First-principles data

r²SCAN+rVV10 with HSE06 band edges predicts that P63/mmc WS2(0001) on R-3m SrNiF6(11-20) has a valence offset (film less substrate) of 3.11 eV and a conduction offset (film less substrate) of 0.782 eV.
r²SCAN+rVV10 with HSE06 band edges gives an orthorhombic PtF4 (100)/trigonal HfS2 (0001) heterostructure a valence offset (film less substrate) of -2.02 eV and a conduction offset (film less substrate) of -0.561 eV.
r²SCAN+rVV10 with HSE06 band edges predicts that a β-SiB3 (110)/cubic ZrO2 (111) heterostructure has a valence offset (film less substrate) of 3.06 eV and a conduction offset (film less substrate) of 0.255 eV.
r²SCAN+rVV10 with HSE06 band edges gives F-43m InP(110) on P21/m ZrS3(001) a valence offset (film less substrate) of 1.12 eV and a conduction offset (film less substrate) of 0.533 eV.